Calculated properties

rVV10 run on C20H10N2 (space group P-1), at 1.5 GPa (remark: doubtful: two programs disagree under rVV10) finished: direction-averaged hole mass m_h (harmonic mean) = 2.662 mₑ
DFT (PBEsol) run on CdSe8Zn7 (space group P3m1) finished: direction-averaged hole mass m_h (harmonic mean) = 0.381 mₑ
vdW-DF-C09 run on LaLuO3 (lanthanum lutetium oxide) (space group P3m1), biaxial ε_∥ = -0.8%, (11-20) plane finished: direction-averaged hole mass m_h (harmonic mean) = 1.082 mₑ
DFT (PBEsol) run on ZrGeO4 (zirconium orthogermanate) (space group Pmmm) finished: direction-averaged hole mass m_h (harmonic mean) = 2.028 mₑ
DFT (PBEsol) run on CdHg4MgS6 (space group Cm), uniaxial [100] strain of -0.8% finished: direction-averaged hole mass m_h (harmonic mean) = 0.165 mₑ, E_strain = 0.251 meV atom⁻¹, uniaxial stress σ (positive in tension) = -0.364 GPa
rev-vdW-DF2 run on C3O2 (space group Cmce) (remark: doubtful) finished: direction-averaged hole mass m_h (harmonic mean) = 2.943 mₑ
DFT (r2SCAN) run on Pb2SeTe, 2D sheet, keeping the Sn2SeTe lattice finished: direction-averaged hole mass m_h (harmonic mean) = 0.224 mₑ
hybrid DFT (HSE06) run on AgCuGa2S3Te (space group Cm) (remark: doubtful) finished: direction-averaged hole mass m_h (harmonic mean) = 0.428 mₑ
TM run on RbCuCaS2 (space group Cmme) (remark: doubtful) finished: direction-averaged hole mass m_h (harmonic mean) = 1.872 mₑ
DFT (LDA) run on C12H9NOS2 (space group P2_1/c) finished: direction-averaged hole mass m_h (harmonic mean) = 2.095 mₑ
DFT (PBEsol) run on InAl4As4Sb (space group I-4m2), +2.4% biaxial strain in the (001) plane, other dimensions held finished: direction-averaged hole mass m_h (harmonic mean) = 0.143 mₑ, E_strain = 12.31 meV atom⁻¹, average in-plane normal stress (+ tensile, − compressive) = 3.130 GPa
DFT (PBEsol) run on AuPSr2 (space group R3m), keeping the Ba2AuP lattice (remark: doubtful) finished: direction-averaged hole mass m_h (harmonic mean) = 1.596 mₑ
DFT (PBEsol) run on La3Ag3Sb4 (space group I-43d), on the lattice of La3Au3Sb4 finished: direction-averaged hole mass m_h (harmonic mean) = 0.501 mₑ
PBEsol+D3 run on In2S3 (indium sulphide) (space group Cc), uniaxial [010] strain of -4.5% finished: direction-averaged hole mass m_h (harmonic mean) = 1.187 mₑ
mBJ run on AsGa3Te4Zn (space group P1) finished: direction-averaged hole mass m_h (harmonic mean) = 0.321 mₑ
DFT (r2SCAN) run on CaCsP (space group P4/nmm) (remark: doubtful) finished: direction-averaged hole mass m_h (harmonic mean) = 1.241 mₑ